Calculated properties

Compound	Symmetry	Functional	Remark	Result	experiment
wurtzite AlN	P63mc	HSE	-	calculated minimum direct band gap 5.359 eV	band gap 6.2 eV (2H, direct)
Mg2SnTiO6	P4mm, #99	GGA-PBEsol	doubtful: it includes the strain energy of another functional's geometry	ΔHf -2.3 eV/atom	-
Ta2Se5	Cmmm, #65	GGA-PBE	-	near-Fermi-level density of states (DOS, window half-width ≈ 0.2 eV) 0.592 states/eV per atom	-
paraelectric lithium metatantalate	-	AM05	-	directionally averaged hole effective mass (harmonic mean) 1.691 m_e	-